Q: What does r2SCAN meta-GGA give for orthorhombic BaCuTe2O7 [Ama2]?
A: The maximum phonon wavenumber is 785 cm^-1, the highest zone-centre LO frequency is 785 cm^-1, the phonon band centre is 343 cm^-1, the Debye temperature from the first moment of the phonon density of states is 659 K, the widest phononic band gap is 13 cm^-1 and the ZPE is 63.8 meV/atom.

Q: What does r2SCAN+U+rVV10 give for trigonal MnCr2O8 [P-3]?
A: The maximum phonon wavenumber is 1098 cm^-1, the highest zone-centre LO frequency is 1093 cm^-1, the phonon band centre is 437 cm^-1, the Debye temperature from the first moment of the phonon density of states is 839 K, the widest phononic band gap is 231 cm^-1 and the ZPE is 81.3 meV/atom.

Q: What does r2SCAN meta-GGA give for TiSi2-type RuAl2 (remark: may be too low, without LO-TO splitting)?
A: The maximum phonon wavenumber is 476 cm^-1.

Q: What does r2SCAN+U+rVV10 give for monoclinic LiCrBr4 [P2/m]?
A: The maximum phonon wavenumber is 344 cm^-1, the highest zone-centre LO frequency is 344 cm^-1, the phonon band centre is 162 cm^-1, the Debye temperature from the first moment of the phonon density of states is 310 K, the widest phononic band gap is 46 cm^-1 and the ZPE is 30.1 meV/atom.